* CaAu2Sn2 (C2/m): r²SCAN+D3(BJ) ΔHf -0.5 eV per atom
* gold indium bismuth antimonide Au4In4BiSb (P-3m1), 2/2 superlattice: DFT (r2SCAN) mean atomic volume 25 A^3/atom